Simulation summary

crystal, space group, case, theory, result
potassium vanadium fluoride (K₅V₃F₂₀), C2/m, -, the Bethe-Salpeter equation (on r2SCAN's bands), binding energy of the lowest singlet exciton by the Bethe-Salpeter equation 2.562 eV; separation of the lowest singlet from the first that isn't dark 843 meV; height of the lowest singlet exciton above the lowest triplet 195.7 meV
F₂OZn₂, C2/c, -, the Bethe-Salpeter equation (on r2SCAN's bands), binding energy of the lowest singlet exciton by the Bethe-Salpeter equation 0.463 eV; height of the first bright exciton above the lowest singlet 0.000 meV
NaLi3S2, Pmn21, -, the Bethe-Salpeter equation (on r2SCAN's bands), binding energy of the lowest singlet exciton by the Bethe-Salpeter equation 0.362 eV; height of the first bright exciton above the lowest singlet 0.000 meV; separation of the lowest singlet from the first that isn't dark 0.000 meV
antimony oxychloride, P2₁/m, -, the Bethe-Salpeter equation (on r2SCAN's bands), binding energy of the lowest singlet exciton by the Bethe-Salpeter equation 0.377 eV; height of the first bright exciton above the lowest singlet 0.000 meV; total oscillator strength of the first bright exciton 1.98 per nm³; best-polarised oscillator strength of the first bright exciton 5.9 per nm³
silver gallium bromide (AgGaBr₄), P4̄2c, -, the Bethe-Salpeter equation (on r2SCAN's bands), binding energy of the lowest singlet exciton by the Bethe-Salpeter equation 0.586 eV; height of the first bright exciton above the lowest singlet 0.000 meV; total oscillator strength of the first bright exciton 0.90 per nm³; best-polarised oscillator strength of the first bright exciton 2.7 per nm³
potassium zinc indium chloride (KZnInCl₄), Pnma, -, the Bethe-Salpeter equation (on r2SCAN's bands), binding energy of the lowest singlet exciton by the Bethe-Salpeter equation 1.029 eV; height of the first bright exciton above the lowest singlet 0.000 meV; separation of the lowest singlet from the first that isn't dark 0.000 meV; total oscillator strength of the first bright exciton 2.97 per nm³; best-polarised oscillator strength of the first bright exciton 8.9 per nm³; height of the lowest singlet exciton above the lowest triplet 1117.4 meV
rubidium copper iridium fluoride (Rb₂CuIrF₆), Fm3̄m, -, the Bethe-Salpeter equation (on r2SCAN's bands), binding energy of the lowest singlet exciton by the Bethe-Salpeter equation 0.582 eV; height of the first bright exciton above the lowest singlet 203 meV; total oscillator strength of the first bright exciton 5.34 per nm³; height of the lowest singlet exciton above the lowest triplet 430.2 meV
sodium lithium sulfide (NaLiS), P4/nmm, -, the Bethe-Salpeter equation (on r2SCAN's bands), binding energy of the lowest singlet exciton by the Bethe-Salpeter equation 0.365 eV; height of the first bright exciton above the lowest singlet 0.000 meV; separation of the lowest singlet from the first that isn't dark 0.000 meV; total oscillator strength of the first bright exciton 3.25 per nm³; best-polarised oscillator strength of the first bright exciton 4.9 per nm³; height of the lowest singlet exciton above the lowest triplet 56.4 meV
lithium hexafluoroarsenate, R3̄, gap: G0W0, the Bethe-Salpeter equation (on r2SCAN's bands), binding energy of the lowest singlet exciton by the Bethe-Salpeter equation 3.581 eV; height of the first bright exciton above the lowest singlet 1019 meV; total oscillator strength of the first bright exciton 1.16 per nm³; best-polarised oscillator strength of the first bright exciton 3.5 per nm³; height of the lowest singlet exciton above the lowest triplet 445.2 meV
KYOsH6, F-43m, -, the Bethe-Salpeter equation (on r2SCAN's bands), binding energy of the lowest singlet exciton by the Bethe-Salpeter equation 0.739 eV; height of the first bright exciton above the lowest singlet 256 meV; total oscillator strength of the first bright exciton 0.91 per nm³; height of the lowest singlet exciton above the lowest triplet 149.7 meV
NaBeN, P-6m2, gap: HSE06, the Bethe-Salpeter equation (on r2SCAN's bands), binding energy of the lowest singlet exciton by the Bethe-Salpeter equation 0.206 eV; height of the first bright exciton above the lowest singlet 0.000 meV; total oscillator strength of the first bright exciton 0.30 per nm³; best-polarised oscillator strength of the first bright exciton 0.5 per nm³; height of the lowest singlet exciton above the lowest triplet 8.7 meV
cesium tin fluoride (CsSn₂F₅), Imm2, -, the Bethe-Salpeter equation (on r2SCAN's bands), binding energy of the lowest singlet exciton by the Bethe-Salpeter equation 0.882 eV; height of the first bright exciton above the lowest singlet 0.000 meV; total oscillator strength of the first bright exciton 2.86 per nm³; best-polarised oscillator strength of the first bright exciton 8.6 per nm³; height of the lowest singlet exciton above the lowest triplet 1196.9 meV
cubic barium titanate, Pm3̄m, gap: G0W0, the Bethe-Salpeter equation (on r2SCAN's bands), binding energy of the lowest singlet exciton by the Bethe-Salpeter equation 0.185 eV; height of the first bright exciton above the lowest singlet 8 meV; separation of the lowest singlet from the first that isn't dark 8 meV; total oscillator strength of the first bright exciton 1.48 per nm³; best-polarised oscillator strength of the first bright exciton 1.5 per nm³
BaHgBO3, C2/m, -, the Bethe-Salpeter equation (on r2SCAN's bands), binding energy of the lowest singlet exciton by the Bethe-Salpeter equation 0.685 eV; height of the first bright exciton above the lowest singlet 0.000 meV; separation of the lowest singlet from the first that isn't dark 0.000 meV; total oscillator strength of the first bright exciton 1.15 per nm³; best-polarised oscillator strength of the first bright exciton 3.4 per nm³; height of the lowest singlet exciton above the lowest triplet 567.0 meV
LuSiB3O8, P21/c, gap: HSE06, the Bethe-Salpeter equation (on r2SCAN's bands), binding energy of the lowest singlet exciton by the Bethe-Salpeter equation 2.075 eV; height of the first bright exciton above the lowest singlet 481 meV; separation of the lowest singlet from the first that isn't dark 140 meV; total oscillator strength of the first bright exciton 0.09 per nm³; best-polarised oscillator strength of the first bright exciton 0.3 per nm³; height of the lowest singlet exciton above the lowest triplet 242.4 meV
gallium arsenate, I4̄, gap: G0W0, the Bethe-Salpeter equation (on r2SCAN's bands), binding energy of the lowest singlet exciton by the Bethe-Salpeter equation 1.373 eV; height of the first bright exciton above the lowest singlet 469 meV; separation of the lowest singlet from the first that isn't dark 0.000 meV; total oscillator strength of the first bright exciton 3.15 per nm³; best-polarised oscillator strength of the first bright exciton 9.5 per nm³; height of the lowest singlet exciton above the lowest triplet 444.6 meV